Computed values

the gas-phase reaction Ga(GeH3)Cl2 → GaCl2 + GeH3 by r²SCAN-D4//PBE0-D3(BJ) (remark: not checked against measurements) => bond dissociation enthalpy at 298 K 261.5 kJ/mol
wurtzite GaN, interstitial Mo atom, total spin moment of 0 μB in the +4 charge state and 1 μB in the +3 charge state, with a metastable structure in the +3 charge state by DFT-r2SCAN (remark: a lower electronic state was found; such barriers missed their lab check, and real ones can be far lower) => Marcus capture barrier (electron capture at charge +4) 0.26 eV, classical capture barrier from the configuration-coordinate curves (hole capture at charge +3) 0.05 eV, Marcus capture barrier (hole capture at charge +3) 0.04 eV
H$_2$S on an otherwise clean Ru(10-10) surface, not dissociated, surface concentration 1.09E14 cm-2 by rev-vdW-DF2 (remark: at best metastable, as a reacted form is lower in r2SCAN+rVV10) => shortest bond from adsorbate S to surface Ru 2.33 Å
polar dissociation of an isolated NiFCl molecule to NiF⁺ and Cl⁻ by electron impact by r²SCAN-D4//ωB97X-D3(BJ) (remark: not checked against measurements) => thermochemical threshold energy at 0 K 10.11 eV
a-Al$_2$O$_3$ on a-InGaZn$_4$O$_7$, Al atom (bonded to 4 O at 1.81 to 2.05 Å and 1 N at 1.90 Å; bonded to the added N; 2.1 Å into the amorphous Al2O3 from the interface) at an O vacancy with added NH (charge 0; at the interface) in a stack by HSE06 ΔSCF (remark: atoms' shifts narrowly missed their lab check; one small model of the interface; includes a wider rearrangement of the stack; atoms move off their sites; the frozen core made Al's shifts 12% off in test molecules) => core-level Al 2p binding-energy shift (relative to the mean line inside the amorphous Al2O3 without the defect) -0.42 eV
cubic magnesium oxide MgO (Fm-3m), primary knock-on oxygen atom, E$_{PKA}$ = 67.5 eV, single run, coordination 6 Mg, 184-atom box, 0 K, recoil angle ≈3° to [111] and 53° to a PKA-to-neighbor bond vector, impact parameter b = 0.2 Å for Mg 3.6 Å ahead by r²SCAN molecular dynamics => potential energy over the perfect crystal's (at 28.15 fs) 38.88 eV, potential energy over the perfect crystal's (at 41.48 fs) 42.52 eV, potential energy over the perfect crystal's (at 63.78 fs) 46.34 eV, potential energy over the perfect crystal's (at 93.21 fs) 39.37 eV, potential energy over the perfect crystal's (at 138.66 fs) 26.78 eV, potential energy over the perfect crystal's (at 208.02 fs) 26.69 eV
(111)-oriented silicon with its outermost atoms capped 1:1 by CH$_3$, O atom (bonded to 2 Si of the surface) of reacted H2O2 (split into H2O (with no bond to the surface) and O (on Si)), adsorption density 0.87 nm⁻² by r²SCAN on r²SCAN+rVV10 geometries (remark: other products may be lower) => Bader charge of O (ground state) -1.65 e, Bader charge of O (with the core hole, counting its charge) -0.98 e, adsorbate's gain of Bader electrons with the core hole (which overstates the charge transfer) 0.32
one Cs atom on free-standing monolayer 1H-TaS2 with one S vacancy in the upper face, where it lands from above by rev-vdW-DF2 (remark: the same calculation in r2SCAN+rVV10 missed its lab check) => height above the sheet's mid-plane 3.15 Å